{"compound": "single Si vacancy in the near-interface region of SiO₂ on (110)-oriented Si", "system": "1.0 Å into the Si from interface 1, at a site bonded to 1 O + 3 Si", "method": "r2SCAN meta-GGA", "remark": "one site in one model; includes a wider rearrangement of the stack; the same calculation in HSE06 missed its lab check", "U_eff (q = 0) [eV]": 0.81, "U_eff (q = -1) [eV]": 0.40}
{"compound": "a Si vacancy near the interface of Si4O5N2 on Si(001)", "system": "1.8 Å into the Si from interface 2, at a site bonded to 4 Si", "method": "r2SCAN meta-GGA", "remark": "one site in one model; includes a wider rearrangement of the stack; not converged with the cell's size; the same calculation in HSE06 missed its lab check", "U_eff (q = +1) [eV]": 0.21, "U_eff (q = 0) [eV]": 0.65, "U_eff (q = -1) [eV]": 0.56}
{"compound": "one N atom replacing one O atom in a-InGaZnO₄ at a reduced density of 5.24 g/cm³", "system": "first shell of the O site before the defect is introduced: Zn at 2.00 Å, In at 2.04 and 2.05 Å", "method": "r2SCAN meta-GGA", "remark": "a learned potential made the glass; not checked against measurements, and a related check on crystals missed; a single hole may be bound too weakly; one site in one model", "correlation energy U [eV]": 0.04}
{"compound": "an interstitial O2 molecule in amorphous Ga2O3", "system": "at a site beside a void where it rests at charge 0 as a triplet O2 molecule, with O bonded to no metal, and O bonded to no metal", "method": "HISS", "remark": "a learned potential made the glass; not checked against measurements, and a related check on crystals missed; one site in one model", "correlation energy U [eV]": -1.44}
{"compound": "substitutional nitrogen impurity (N_O) in amorphous In-Ga-Zn-O of composition In:Ga:Zn = 1:2:1", "system": "3-fold O site, pre-defect bonds to Ga of 1.88/1.93/1.98 Å", "method": "HSE06 (relaxed in HSE06)", "remark": "a learned potential made the glass; not checked against measurements, and a related check on crystals missed; one site in one model; includes a lasting rearrangement of the glass", "correlation energy U [eV]": -0.60}
{"compound": "STHs (O-O peroxide defect, q = +2) in a-In-Zn-O (In/Zn = 1/2)", "system": "on atoms within a few Å of an O site at the top of the valence band, originally bonded to Zn at 1.89 Å, Zn at 2.00 Å, In at 2.17 Å, In at 2.51 Å", "method": "HSE06 hybrid DFT", "remark": "a learned potential made the glass; not checked against measurements, and a related check on crystals missed; a single hole may be bound too weakly; one site in one model; includes a lasting rearrangement of the glass", "correlation energy U [eV]": -0.59}
{"compound": "O₂ interstitial in amorphous In-Zn oxide with a cation ratio of In:Zn = 2:1", "system": "at a site beside a void where it rests at charge 0 as a triplet O2 molecule, with O bonded to no metal, and O bonded to Zn at 2.27 Å, Zn at 2.45 Å", "method": "HISS", "remark": "a learned potential made the glass; not checked against measurements, and a related check on crystals missed; one site in one model", "correlation energy U [eV]": -0.04}
{"compound": "near-interfacial V_O in an amorphous HfO₂/InGa₃Zn₂O₈ bilayer, both layers amorphous", "system": "distance to interface 2 = 2.0 Å, in a-HfO₂, Hf coordination number 3", "method": "TASK", "remark": "one site in one model; not converged with the cell's size; a charge may be bound only by the small cell; a lower structure may be missing; the same calculation in HSE06 missed its lab check", "U_eff (q = +1) [eV]": 0.15}
{"compound": "Si_2O≡Si dangling bond near the interface in Si(001)/SiO₂/Hf₀.₅Zr₀.₅O₂", "system": "at a depth of 0.5 Å in Si, measured from interface 4 between its lower (001) face and SiO₂", "method": "TASK", "remark": "one site in one model; the same calculation in HSE06 failed its lab check", "U_eff (q = 0) [eV]": 0.99}
{"compound": "substitutional nitrogen impurity (N_O) in amorphous In-Ga-Zn-O of composition In:Ga:Zn = 10:1:1", "system": "O site, d(O–In) = 2.15, 2.15, 2.21, 2.21 Å in the pristine structure", "method": "DD-PBE0", "remark": "a learned potential made the glass; not checked against measurements, and a related check on crystals missed; a single hole may be bound too weakly; one site in one model", "correlation energy U [eV]": -0.10}
{"compound": "HfO₂/SiO₂ on a Si(110) substrate", "system": "Si dangling bond (backed by three Si, a centre of the Pb family) near the interface, at a depth of 0.9 Å in Si, measured from interface 4 between its lower (110) face and SiO₂", "method": "r2SCAN meta-GGA", "remark": "one site in one model; the same calculation in HSE06 failed its lab check", "U_eff (q = 0) [eV]": 0.82}
{"compound": "interstitial O near the interface of amorphous Al2O3 on amorphous InGaZnO4", "system": "0.5 Å into the amorphous InGaZnO4 from interface 1, bonded to 1 O at charge +2, bonded to 2 Ga + 1 Zn at charge -2", "method": "TASK", "remark": "one site in one model; includes a wider rearrangement of the stack; the defect moves or rebonds away from this site; not converged with the cell's size; the same calculation in HSE06 missed its lab check", "U_eff (q = -1) [eV]": -0.51}
{"compound": "H_i near the amorphous SiO₂/amorphous InGaZnO₄ interface, model 2", "system": "distance to interface 2 = 0.9 Å, in a-SiO₂, CN(O) = 1 at q = +1, CN(Zn) = 1 at q = -1", "method": "r2SCAN meta-GGA", "remark": "one site in one model; its depth differs with its charge; the same calculation in HSE06 missed its lab check", "U_eff (q = 0) [eV]": -3.28}
{"compound": "N_O in amorphous In-Ga oxide (In:Ga = 2:1)", "system": "O site, d(O–In) = 2.12, 2.15, 2.24, 2.26 Å in the pristine structure", "method": "HSE06 hybrid DFT", "remark": "a learned potential made the glass; not checked against measurements, and a related check on crystals missed; a single hole may be bound too weakly; one site in one model", "correlation energy U [eV]": -0.50}
{"compound": "near-interface arsenic vacancy at the Al₂O₃/In₀.₅Ga₀.₅As(001) interface with cation termination", "system": "interface 2: lower cation-terminated In₀.₅Ga₀.₅As(001) against Al₂O₃, depth in In₀.₅Ga₀.₅As: 4.8 Å, nearest neighbors of site: 2 Ga + 2 In", "method": "TASK", "remark": "one site in one model; the same calculation in HSE06 missed its lab check", "U_eff (q = +2) [eV]": -0.66}
{"compound": "a-In-Ga-Zn-O (In:Ga:Zn = 2:1:3) containing an O_i defect", "system": "at a site where it rests at charge 0 as a peroxide ion, with O bonded to Zn at 1.95 Å, Zn at 1.97 Å, Zn at 2.43 Å, and O bonded to Zn at 1.95 Å, In at 2.22 Å", "method": "DD-PBE0", "remark": "a learned potential made the glass; not checked against measurements, and a related check on crystals missed; a single hole may be bound too weakly; one site in one model; a lower form of another sort isn't counted", "correlation energy U [eV]": -1.49}
{"compound": "near-interface Ge vacancy in SiO₂/Si₀.₇₅Ge₀.₂₅(001) (Si₀.₇₅Ge₀.₂₅ pseudomorphic to Si)", "system": "6.3 Å from interface 1 on the Si₀.₇₅Ge₀.₂₅ side, at a site with 1 Ge and 3 Si nearest neighbours", "method": "TASK", "remark": "one site in one model; a nearby site is lower; a lower state of another sort isn't counted; not converged with the cell's size; the same calculation in HSE06 missed its lab check", "U_eff (q = -1) [eV]": 0.46}
{"compound": "interstitial O in amorphous In-Ga-Zn oxide (In:Ga:Zn = 1:1:2)", "system": "at a site where it rests at charge 0 as a peroxide ion, with O bonded to Zn at 2.01 Å, In at 2.17 Å, and O bonded to Zn at 1.97 Å, In at 2.29 Å", "method": "HSE06 (relaxed in HSE06)", "remark": "a learned potential made the glass; not checked against measurements, and a related check on crystals missed; one site in one model; includes a lasting rearrangement of the glass", "correlation energy U [eV]": -0.59}
{"compound": "near-interfacial Si atom occupying one C site in a stack of SiO₂ on the polar planes of 4H-SiC", "system": "in 4H-SiC, 3.8 Å from Si-face SiO₂/4H-SiC(0001) interface 1, site coordinated by 4 Si", "method": "TASK", "remark": "one site in one model; the same calculation in HSE06 missed its lab check", "U_eff (q = +1) [eV]": 0.44}
{"compound": "N_O in amorphous In-Ga oxide (In:Ga = 3:1)", "system": "averaged across sites", "method": "HSE06 (relaxed in HSE06)", "remark": "a learned potential made the glass; not checked against measurements, and a related check on crystals missed", "correlation energy U [eV]": -0.38}
{"compound": "N vacancy near the interface of a Si₃N₄ layer on the polar faces of GaN", "system": "in GaN, 6.0 Å from interface 2 (GaN (0001̄), N face, against Si₃N₄), 4 Ga neighbours", "method": "r2SCAN meta-GGA", "remark": "one site in one model; the same calculation in HSE06 missed its lab check", "U_eff (q = 0) [eV]": 0.16}
{"compound": "STHs (O-O peroxide defect, q = +2) in a-In-Zn-O (In/Zn = 5/1)", "system": "residing within a few Å of an O atom with states at the top of the valence band, original first shell: 1 Zn at 1.90 Å, 2 In at 2.09 and 2.22 Å", "method": "HSE06 (relaxed in HSE06)", "remark": "a learned potential made the glass; not checked against measurements, and a related check on crystals missed; one site in one model", "correlation energy U [eV]": -0.83}
{"compound": "substitutional nitrogen impurity (N_O) in amorphous In-Ga-Zn-O of composition In:Ga:Zn = 1:4:1", "system": "at an O site with original bond lengths of 1.82, 2.03 and 2.18 Å (Ga–O) and 2.34 Å (In–O)", "method": "HSE06 (relaxed in HSE06)", "remark": "a learned potential made the glass; not checked against measurements, and a related check on crystals missed; one site in one model", "correlation energy U [eV]": -0.08}
{"compound": "O vacancy near the interface of a SiO₂ layer on the polar faces of GaN", "system": "5.9 Å into amorphous SiO₂ from interface 2 (N face, (0001̄), of GaN), site bonded to 2 Si", "method": "HSE06 hybrid DFT", "remark": "one site in one model; includes a wider rearrangement of the stack; not converged with the cell's size; this method missed its lab check", "U_eff (q = +1) [eV]": -0.84}
{"compound": "interstitial H near the interface of amorphous HfO2 on amorphous InGaZnO4", "system": "5.4 Å into the amorphous InGaZnO4 from interface 2, bonded to 1 O at charge +1, bonded to 1 O at charge -1", "method": "HSE06 hybrid DFT", "remark": "one site in one model; the H stays a proton, with its electrons on the stack's own atoms; its depth differs with its charge; this method missed its lab check", "U_eff (q = 0) [eV]": -1.80}
{"compound": "an O vacancy near the interface of orthorhombic Hf0.5Zr0.5O2(100) on amorphous SiO2", "system": "0.3 Å into the orthorhombic Hf0.5Zr0.5O2 from interface 1, at a site bonded to 1 Hf + 1 Si + 1 Zr", "method": "TASK", "remark": "one site in one model; the same calculation in HSE06 missed its lab check", "U_eff (q = +1) [eV]": -1.16, "U_eff (q = 0) [eV]": 1.75, "U_eff (q = -1) [eV]": -0.13}
{"compound": "zinc substituting for hafnium near the interface of amorphous HfO₂ on amorphous In₃GaZn₂O₈", "system": "distance to interface 2 = 5.8 Å, in a-HfO₂, O coordination number 6", "method": "HISS", "remark": "one site in one model; the same calculation in HSE06 missed its lab check", "U_eff (q = -1) [eV]": -0.16}
{"compound": "an O vacancy near the interface of amorphous Al2O3 on amorphous InGaZn4O7", "system": "6.7 Å into the amorphous InGaZn4O7 from interface 2, at a site bonded to 1 Ga + 1 In + 1 Zn", "method": "TASK", "remark": "one site in one model; not converged with the cell's size; a lower structure may be missing; the same calculation in HSE06 missed its lab check", "U_eff (q = +1) [eV]": -0.88}
{"compound": "threefold-coordinated Si atom bonded to two Si and one O, close to the Al₂O₃/Si(001) interface", "system": "at a depth of 0.6 Å in Si, measured from interface 2 between its lower (001) face and Al₂O₃", "method": "r2SCAN meta-GGA", "remark": "one site in one model; the same calculation in HSE06 failed its lab check", "U_eff (q = 0) [eV]": 0.29}
{"compound": "substitutional nitrogen impurity (N_O) in amorphous In-Ga-Zn-O of composition In:Ga:Zn = 3:1:1", "system": "fourfold O site in the pristine host, with Zn at 2.07 Å and In at 2.12, 2.16 and 2.22 Å", "method": "HISS", "remark": "a learned potential made the glass; not checked against measurements, and a related check on crystals missed; a single hole may be bound too weakly; one site in one model", "correlation energy U [eV]": -0.47}
{"compound": "N on O's site in amorphous In-Zn oxide (In:Zn = 1:1)", "system": "at an O site originally bonded to Zn at 1.92 Å, Zn at 1.96 Å, Zn at 2.04 Å, In at 2.21 Å", "method": "r2SCAN meta-GGA", "remark": "a learned potential made the glass; not checked against measurements, and a related check on crystals missed; a single hole may be bound too weakly; one site in one model; includes a lasting rearrangement of the glass; in a larger cell the conduction band may take its electrons", "correlation energy U [eV]": -0.08}
{"compound": "nitrogen vacancy near the Al₂O₃/Al₀.₂₅Ga₀.₇₅N(0001) interface", "system": "depth 1.5 Å in Al₀.₂₅Ga₀.₇₅N from interface 1 (Ga-polar (0001) Al₀.₂₅Ga₀.₇₅N/Al₂O₃), site with 1 Al and 3 Ga neighbours", "method": "HISS", "remark": "one site in one model; the defect moves or rebonds away from this site; not converged with the cell's size; the same calculation in HSE06 missed its lab check", "U_eff (q = +2) [eV]": -0.07, "U_eff (q = +1) [eV]": 2.72}